Simulation summary

* tetragonal CS2 [No. 136], +2.25% biaxial strain in the (001) plane: r²SCAN+D3(BJ) (remark: doubtful) conduction-band effective mass 1.45 mₑ
* tetragonal GeS2 [No. 122], -1% biaxial strain in the (100) plane: LDA conduction-band effective mass 0.62 mₑ
* tetragonal Li10Zn4O9 [No. 137], +1.5% biaxial strain in the (001) plane, other dimensions held: SG4 conduction-band effective mass 0.48 mₑ
* hexagonal KSnAs [No. 186], +2% biaxial strain in the (10-10) plane: SCAN conduction-band effective mass 0.10 mₑ
* BaAgPTe4 [I-4]: mBJ conduction-band effective mass 1.78 mₑ
* monoclinic C6H6INO [No. 4], at 1.5 GPa: rVV10 (remark: doubtful: the cell may not be fully relaxed) conduction-band effective mass 4.06 mₑ
* triclinic C16H11IO [No. 1]: r²SCAN+D3(BJ) (remark: doubtful) conduction-band effective mass 4.89 mₑ
* AgGaS2 [R-3m], +1.5% shear strain between [11-20] and [1-100]: r²SCAN+rVV10 (remark: doubtful) conduction-band effective mass 0.32 mₑ
* tetragonal CuGaSnSe4 [No. 82]: vdW-DF conduction-band effective mass 0.13 mₑ
* rhombohedral Cs4MgAs2 [No. 166]: mBEEF conduction-band effective mass 0.29 mₑ
* trigonal Ga2SiGeO6 [No. 157], at 6 GPa: mBEEF conduction-band effective mass 0.35 mₑ
* rhombohedral CdMg3O4 [No. 166]: r²SCAN conduction-band effective mass 0.40 mₑ